Density: theory against experiment

LiTh2(PO4)3 (Cc): calculated: r²SCAN 5.29 g/cm³ | expt.: 5.294 g/cm³ (monoclinic, X-ray diffraction)
Pb2TiO(SeO3)2ClF (P21): calculated: r²SCAN 5.79 g/cm³; r2SCAN+rVV10 5.95 g/cm³ | expt.: 5.867 g/cm³ (monoclinic, calculated from X-ray cell)
Ca2SiO4 (Pna21): calculated: r²SCAN 3.17 g/cm³ | expt.: 3.14 g/cm³ (α'L); 3.158 g/cm³ (α'L, high-temperature polymorph)
K3AgSn3Se8 (P4/nbm): calculated: r2SCAN+rVV10 4.6 g/cm³; r²SCAN 4.41 g/cm³ | expt.: 4.592 g/cm³ (tetragonal, single crystal, calculated from X-ray cell)
CsCeCdSe3 (Cmcm): calculated: r2SCAN+rVV10 5.24 g/cm³; r²SCAN 5.06 g/cm³ | expt.: 5.233 g/cm³ (orthorhombic, 153 K, calculated from X-ray cell)
Pr3Si2S8I (C2/c): calculated: r2SCAN+rVV10 4.24 g/cm³; r²SCAN 4.17 g/cm³ | expt.: 4.326 g/cm³ (monoclinic, single crystal, calculated from X-ray cell)
MgSiO3 (Pnma): calculated: GGA-PBE 3.97 g/cm³; r²SCAN 3.89 g/cm³ | expt.: 4.098 g/cm³ (distorted perovskite)
Cu2SiS3 (Cc): calculated: B3LYP 3.71 g/cm³ | expt.: 3.63 g/cm³ (low-temperature); 3.924 g/cm³ (monoclinic, from X-ray cell)